Computed values

r²SCAN run on Au4CuSn3 (P-6m2, #187), Cd-for-Cu substitution, 1 in 4 finished: density of states N(E) averaged over approximately EF ± 0.4 eV = 0.372 states/eV per atom
r2SCAN+SOC run on MoPt5 (P-62m), neutral Pt vacancy (next to 3 Mo and 9 Pt), 36-atom cell finished: density of states N(E) averaged over approximately EF ± 0.4 eV = 0.955 states/eV per atom
HSE run on HfTiIr2Co2Zn2 (P-4m2), neutral Zn vacancy (site 1 of 2), 32-atom cell (remark: doubtful: the average over energy may be far from the value at the Fermi level itself, and can even change the other way) finished: density of states N(E) averaged over approximately EF ± 0.4 eV = 0.251 states/eV per atom
HSE run on ordered Hf0.5Ti0.5Al (P4/mmm, #123), neutral Ti-on-Hf antisite, 32-atom cell finished: density of states N(E) averaged over approximately EF ± 0.4 eV = 0.560 states/eV per atom